| Formula | Symmetry | System | Method | Remark | Result | experiment |
|---|---|---|---|---|---|---|
| W2SnO8 | P-3m1 | - | SOGGA | - | computed band gap 4.02 eV | - |
| MoTa2S2Se4 | P3m1 | - | vdW-DF-cx | - | density of states within about 0.2 eV of the Fermi level 0.550 states/eV per atom | - |
| AlIn4N4As | R3m | +2.4% uniaxial strain along [0001] | r²SCAN | - | lattice constant a 3.533 Å; lattice constant c 46.54 Å; density 6.112 g/cm³; mean distance to the nearest neighbour 2.141 Å; shortest distance from Al to its first shell of neighbours 1.880 Å; longest distance from Al to its first shell of neighbours 2.108 Å | - |
| AlInPSb | P3m1 | - | SevenNet-0 (machine-learned potential) | - | volume 28.5 Å³/atom | - |
| Ni2Pt2Pd3Fe3 | Pm | on the lattice of Fe3Co3Pt2Ni2 | GGA-PBEsol | - | density of states within about 0.2 eV of the Fermi level 0.894 states/eV per atom; spin polarisation near the Fermi level -50.09 %; largest spin moment on one atom 2.834 μB | - |
| rock-salt NbC | Fm-3m | - | GGA-PBEsol | without LO-TO splitting | top optical phonon 542 cm-1 | zone-centre TO phonon 17 THz (zone-centre optical mode, TO and LO not distinguished) |
| Cl3F | Cmc21 | - | r2SCAN+D3(BJ) | doubtful | mean electron mass 1.21 m_e | - |
| Na3Ba3Sb2Bi | P-62m | at 3 GPa | HSE | - | lattice constant a 8.266 Å; lattice constant c 4.976 Å; density 5.265 g/cm³; mean distance to the nearest neighbour 3.298 Å; mean distance from the Sb site to its 9 nearest neighbours 3.402 Å | - |
| MnCo7 | Fm-3m | +1% biaxial strain in the (001) plane | GGA-PBEsol | doubtful | energy relative to the unstrained cell 1.868 meV/atom | - |
| SnPt4Zr4GeSi2 | Pm | +2.4% uniaxial strain along [001] | PET-OMAD-S (machine-learned potential) | - | volume 19.6 Å³/atom | - |
| AgCoRu6 | Pm-3 | - | MACE-MPA-0 (machine-learned potential) | without LO-TO splitting | top optical phonon 280 cm-1 | - |
| YTeCl | - | two-dimensional crystal, on the lattice of BiTeCl | LDA | doubtful | ionization energy 6.27 eV | - |
| VRbN2 | Fd-3m | - | HSE | - | Poisson's ratio (Hill average) 0.335; longitudinal speed of sound in a polycrystal 6.726 km/s; transverse speed of sound in a polycrystal 3.350 km/s; elastic Debye temperature 432.7 K | - |
| Cd2Pb3S3Te2 | R3m | - | GGA-PBEsol | - | hole mass (harmonic mean over directions) 0.480 m_e | - |
| Ni7Ga | I4/mmm | - | rMS-RPBEl | - | net moment 0.44 μB/atom | - |
| SnPbSSe | Pmm2 | - | TASK | - | computed smallest direct gap 1.506 eV | - |
| Au2SnP2 | P-3m1 | - | HSEsol | - | density of states within about 0.2 eV of the Fermi level 0.330 states/eV per atom | - |
| Al5Ni2Co2Pt | R3m | - | GGA-PBEsol | - | energy of formation -0.68 eV/atom | - |
| Mn3TaZr2 | P4/mmm | +1.6% uniaxial strain along [001] | PBEsol+SOC | - | net moment 0.16 μB/atom | - |
| W5Ti4 | I4/mmm | - | MACE-MPA-0 (machine-learned potential) | - | energy of formation -0.02 eV/atom | - |
| VPtGeSi | P4mm | - | PET-OMat-S (machine-learned potential) | without LO-TO splitting | top optical phonon 303 cm-1 | - |
| Co2WSi3 | P-4m2 | - | r²SCAN | - | lattice constant a 3.846 Å; lattice constant c 5.434 Å; density 7.974 g/cm³; mean distance to the nearest neighbour 2.352 Å | - |
| In5Ti3 | Cmmm | - | MACE-MPA-0 (machine-learned potential) | - | lowest optical phonon at the zone centre (negative if imaginary) 68.29 cm⁻¹ | - |
| NiCu2SiSe4 | Pmn21 | - | GGA-PBEsol | - | volume 19.7 Å³/atom | - |